Simulation summary

[MS0] Be3ZnSe4 [No. 215], substitutional Bi impurity at the Se site, 1 out of 32 (remark: doubtful: it includes the strain energy of another functional's geometry): ΔE_sub = 3.9 eV
[SCAN+rVV10] HHgOF [No. 19], substitutional Sb impurity at the Hg site, 1 out of 8 (remark: doubtful: it includes the strain energy of another functional's geometry): ΔE_sub = -1.6 eV
[PET-OMAD-S (machine-learned potential)] Mg7In2Ga2 [No. 12], substitutional Pb impurity at the In site, 1 out of 6: ΔE_sub = 0.1 eV
[GGA-PBEsol] YPtAg2 [No. 139], substitutional Mg impurity at the Ag site, 1 out of 18: ΔE_sub = -0.1 eV
[AM05] ScGe2 [Cmcm], Al substituting for Ge (next to 2 Ge and 6 Sc), 1 in 36 (remark: doubtful: it includes the strain energy of another functional's geometry): ΔE_sub = 0.7 eV
[r²SCAN] spinel Sc2ZnO4, substitutional Cu impurity at the Zn site, 1 out of 4: ΔE_sub = 2.7 eV
[GGA-PBEsol] hexagonal cadmium(II) sulfide, substitutional Te impurity at the Cd site, 1 out of 24: ΔE_sub = 3.0 eV
[LDA] Sb4Te3 [No. 12], substitutional Mo impurity at the Sb site (site 4 of 4), 1 out of 24 (remark: doubtful: it includes the strain energy of another functional's geometry): ΔE_sub = 1.5 eV
[TM] NaCl-type gallium monotelluride, substitutional Sn impurity at the Ga site, 1 out of 27 (remark: doubtful: it includes the strain energy of another functional's geometry): ΔE_sub = 0.2 eV
[r2SCAN+rVV10] Y2AuZn7 [No. 21], substitutional In impurity at the Zn site (site 2 of 5), 1 out of 21: ΔE_sub = -0.1 eV
[BEEF-vdW] boron carbide (B13C2), substitutional In impurity at the B site (next to 2 C), 1 out of 26 (remark: doubtful: it includes the strain energy of another functional's geometry): ΔE_sub = 3.1 eV
[WC] CsRbBr2F2 [No. 107], substitutional Ba impurity at the Rb site, 1 out of 5 (remark: doubtful: it includes the strain energy of another functional's geometry): ΔE_sub = -2.6 eV
[SCAN+rVV10] Hf3Zr2CN4 [No. 12], substitutional Pb impurity at the Zr site, 1 out of 6 (remark: doubtful: it includes the strain energy of another functional's geometry): ΔE_sub = 7.3 eV
[rMS-RPBEl] FeNiGa2 [No. 123], substitutional Ru impurity at the Fe site, 1 out of 8 (remark: doubtful: it includes the strain energy of another functional's geometry): ΔE_sub = -0.3 eV
[r²SCAN] ScZrRh2 [No. 123], substitutional Hf impurity at the Sc site, 1 out of 8: ΔE_sub = 0.4 eV
[MS-B86bl] V3Al [No. 123], substitutional Fe impurity at the vanadium site (9-fold site), 1 out of 24 (remark: doubtful: it includes the strain energy of another functional's geometry): ΔE_sub = -0.6 eV